WC gives cubic Fe1 Mn7 [Fm-3m, cubic] a calculated band gap E_g of 0.00 eV.
r2SCAN meta-GGA predicts that rhombohedral Ge1 In1 Te3 [R-3, rhombohedral] (remark: doubtful) has a hole eff. mass (directional harmonic avg.) of 0.350 m_e.